Computed values

Hf3 O8 Sn1 (P-4m2, No. 115)
functional: GGA-PBEsol
energy of formation: -3.14 eV/atom

Co1 Fe2 Mn1 Ni1 (Fmm2, No. 42)
functional: r²SCAN
net moment: 1.76 μB/atom

silicon disulfide (C2/m, No. 12)
functional: GGA-PBEsol
bulk modulus: 69 GPa

Cr4 Mg1 Mo1 (F-43m, No. 216)
functional: r²SCAN
bulk modulus: 213 GPa

La5 S8 Zn1 (I-4, No. 82)
functional: PET-OMat-S (machine-learned potential)
volume: 23.7 Å³/atom

Ge1 O5 Ti1 Zn1 (C2/c, No. 15)
functional: r²SCAN
energy of formation: -2.33 eV/atom

Ir4CuAuZn6 (P2/m)
functional: vdW-DF2
remark: doubtful: it includes the strain energy of another functional's geometry
energy relative to the C2/m order: -5.089 meV/atom

Ba2Ir4In3Ga (P-4m2)
functional: r²SCAN
volume: 22.8 Å³/atom

Bi2O2S (Pnnm)
functional: rSCAN
theoretical band gap: 1.22 eV

HfMn2Hg3 (P4/mmm)
functional: AM05
density of states within about 0.4 eV of the Fermi level: 0.708 states/eV per atom
largest spin moment on one atom: 3.631 μB

2H-BaNiO3 (P63/mmc)
functional: SCAN
mean electron mass: 1.48 m_e

Fe3 Hf1 Ta2 (P4/mmm, No. 123), cell parameters taken from NbTa2Fe3
functional: WC
density of states within about 0.2 eV of the Fermi level: 0.746 states/eV per atom
spin polarisation near the Fermi level: 67.99 %
largest spin moment on one atom: 0.985 μB

Ca8Zn6CdGa (Cmmm)
functional: GGA-PBEsol
volume: 24.1 Å³/atom

zircon-type scandium vanadate, (110) plane strained biaxially by -1.5%
functional: HSE
strain normal to the (110) plane: 1.806 %

Pb2Mg2SSe3 (P4mm), -1.5% biaxial strain in the (110) plane
functional: HSE
theoretical smallest direct gap: 1.524 eV
energy relative to the unstrained cell: 4.714 meV/atom
mean in-plane stress, positive in tension: -2.091 GPa

Co6 Cu1 Ti5 (Immm, No. 71), -3% uniaxial deformation along [001]
functional: HSE
density of states within about 0.4 eV of the Fermi level: 0.383 states/eV per atom
energy relative to the unstrained cell: 8.262 meV/atom
uniaxial stress, positive in tension: -6.834 GPa